{"formula": "V_O–NH complex near the a-SiO2/a-InGaZnO4 interface (model 2)", "case": "z = 0.5 Å into amorphous InGaZnO4, with z = 0 at interface 2", "xc": "DFT-r2SCAN", "remark": "one site in one model; shallow levels aren't counted; the passivant doesn't stay bonded at the defect", "stable charge with the Fermi level at the VBM of amorphous InGaZnO4 [e]": 1, "stable charge with the Fermi level at the CBM of amorphous InGaZnO4 [e]": 0.00}
{"formula": "an O vacancy with added N near the interface of amorphous Al2O3 on amorphous InGaZnO4", "case": "0.7 Å into the amorphous InGaZnO4 from interface 2", "xc": "DFT-r2SCAN", "remark": "one site in one model; shallow levels aren't counted; includes a wider rearrangement of the stack", "stable charge with the Fermi level at the VBM of amorphous InGaZnO4 [e]": 3, "stable charge with the Fermi level at the CBM of amorphous InGaZnO4 [e]": 0.00}